Calculated properties

1. rutile titanium dioxide [P4$_{2}$/mnm], Tc$_\text{Ti}$, charge -1, spin 1, about D2h symmetry, nucleus: Ti with 6 O at 1.93 to 1.99 Å, 3.58 Å from the atom with the most spin, mean of 4 alike: PBEsol on HSE06 geometries (remark: not checked against measurements) nuclear quadrupole coupling constant C$_{Q}$ of ⁴⁷Ti -17.7 MHz